[DD-PBE0 on HSE06 geometries] wurtzite GaN [P63mc], Al on Ga's site next to Zn on Ga's site, charge 0, spin 1/2, about C1 symmetry, nucleus: Ga with 4 N at 1.93 to 1.96 Å, 1.95 Å from the atom with the most spin, the 3rd highest in isotropic coupling's size of 3 such (remark: the isotropic part lacks core polarization): A_iso(⁶⁹Ga) = -80.7 MHz, dipolar hyperfine coupling T(⁶⁹Ga) (A∥ = A_iso + 2T) = 1.64 MHz